Simulation summary

When Cu₂In₂Sb (100) in C2/m (4.3 Å film) is calculated with HSE06 (remark: doubtful: it includes the strain energy of another functional's geometry), the surface formation energy is 0.56 J/m².
We ran r²SCAN+rVV10 on the (010) surface of CoCu2Al in C2/m (4.0 Å film) (remark: doubtful: it includes the strain energy of another functional's geometry) and found that its surface formation energy is 2.23 J/m².
We ran r2SCAN on ordered SrMg₀.₅Zn₀.₅ (110) in P4/mmm (11.0 Å film) and found that its surface formation energy is 0.54 J/m².
When Zr₂AlSi₂ (100) in Immm (7.7 Å film) is calculated with PBEsol, the surface formation energy is 1.96 J/m².
We ran r2SCAN on Y₃InS (100) in Cmcm (7.8 Å film) and found that its surface formation energy is 1.18 J/m².
When BaAu₃Ge (100) in I4mm (11.9 Å film) is calculated with r²SCAN+SOC (remark: doubtful: it includes the strain energy of another functional's geometry), the surface formation energy is 0.72 J/m².
We ran r2SCAN on rock-salt potassium bromide (001) (9.8 Å film) and found that its surface formation energy is 0.13 J/m².
When Rh₃Pt (100) in I4/mmm (5.7 Å film) is calculated with HISS (remark: doubtful: it includes the strain energy of another functional's geometry), the surface formation energy is 2.57 J/m².